- asymmetric 22.6° grain boundary (13 -11 3)/(7 13 -9) (Σ13) in fcc Ir: r2SCAN meta-GGA (remark: not checked against measurements) interfacial energy of the grain boundary 1.63 J/m2
- the Σ5 (740)/(810)[001] asymmetric tilt grain boundary in fcc Cu: r2SCAN meta-GGA (remark: this method missed its lab check) interfacial energy of the grain boundary 1.017 J/m2, excess volume per unit interface area 0.32 angstrom
- Σ7 (321)[-111] symmetric tilt grain boundary in CsCl-type NiAl: RPBE (remark: not checked against measurements) specific grain boundary energy 0.896 J/m2
- the Σ53 (6-41)[11-2] symmetric tilt grain boundary in CsCl-type RuAl: RPBE (remark: not checked against measurements) specific grain boundary energy 1.561 J/m2